DFT results

[WC] NbS (I41md): density of states within about 0.2 eV of the Fermi energy = 0.578 states/eV per atom, average Fermi velocity = 4.519 10⁵ m/s
[optB88-vdW] Ga1 Mg1 Ru1 (Pmmm), +2.4% biaxial strain in the (100) plane, other dimensions held: density of states within about 0.2 eV of the Fermi energy = 0.650 states/eV per atom, average Fermi velocity = 4.203 10⁵ m/s, strain-induced change in total energy = 12.22 meV atom⁻¹, mean biaxial stress (tension positive) = 4.362 GPa
[r2SCAN+SOC] B2 In3 P2 Sb3 (R3m): density of states within about 0.2 eV of the Fermi energy = 0.149 states/eV per atom
[HSE06+D3(BJ)] HgI (dimercury diiodide) (Cmme): density of states within about 0.2 eV of the Fermi energy = 0.605 states/eV per atom, average Fermi velocity = 4.144 10⁵ m/s
[r²SCAN] Y2ScZrP4 (P2/m): density of states within about 0.2 eV of the Fermi energy = 0.210 states/eV per atom
[SG4] Rh2Cu3 (R-3m), +1% biaxial strain in the (0001) plane: density of states within about 0.2 eV of the Fermi energy = 0.877 states/eV per atom, strain-induced change in total energy = 3.127 meV atom⁻¹, mean biaxial stress (tension positive) = 3.955 GPa
[r2SCAN+rVV10+SOC] B4 V3 (Immm), on the lattice of Ti3B4: density of states within about 0.2 eV of the Fermi energy = 0.485 states/eV per atom
[r²SCAN] Al1 Mn1 Mo1 (P4/nmm): density of states within about 0.2 eV of the Fermi energy = 0.793 states/eV per atom, arithmetic mean of the Voigt and Reuss shear moduli = 98.79 GPa, Hill-averaged Young's modulus = 253.8 GPa, elastic modulus C11 = 325.1 GPa, elastic modulus C12 = 91.73 GPa, elastic modulus C13 = 163.8 GPa
[GGA-PBEsol] C1 N2 Ta3 Zr3 (P3m1), on the lattice of Ta3Nb3CN2: density of states within about 0.2 eV of the Fermi energy = 0.542 states/eV per atom
[GGA-PBEsol] L12 NbRh3, -1.5% biaxial strain in the (110) plane: density of states within about 0.2 eV of the Fermi energy = 0.536 states/eV per atom, average Fermi velocity = 5.436 10⁵ m/s, strain-induced change in total energy = 12.11 meV atom⁻¹, mean biaxial stress (tension positive) = -9.313 GPa
[r2SCAN-L] Al3 Cu1 (P4/nmm), on the lattice of AgAl3: density of states within about 0.2 eV of the Fermi energy = 0.360 states/eV per atom
[r²SCAN] TiPt3 (I4/mmm), on the lattice of TiAl3: density of states within about 0.2 eV of the Fermi energy = 0.569 states/eV per atom, average Fermi velocity = 3.853 10⁵ m/s, isotropically averaged Drude plasma energy = 4.405 eV, bare in-plane plasma frequency ω_p,ab = 4.307 eV, Drude plasma energy ħω_p along the c axis = 4.597 eV, direction-averaged ρλ = 13.48 10⁻¹⁶ Ω m²
[PBEsol+D3(BJ)] Cu2Te (dicopper telluride) (C2/m): density of states within about 0.2 eV of the Fermi energy = 0.244 states/eV per atom
[HISS] WPt3 (P63/mmc) (remark: doubtful): density of states within about 0.2 eV of the Fermi energy = 0.386 states/eV per atom
[LDA] Au1 Cu2 In1 (P4/mmm): density of states within about 0.2 eV of the Fermi energy = 0.267 states/eV per atom, average Fermi velocity = 11.41 10⁵ m/s
[r²SCAN] F6 Rb3 Zn1 (P-1): density of states within about 0.2 eV of the Fermi energy = 0.930 states/eV per atom, arithmetic mean of the Voigt and Reuss shear moduli = 4.97 GPa, Hill-averaged Young's modulus = 14.27 GPa, Hill-averaged Poisson ratio = 0.435, isotropic aggregate V_P = 3.286 km s⁻¹, shear sound speed (polycrystalline) = 1.118 km s⁻¹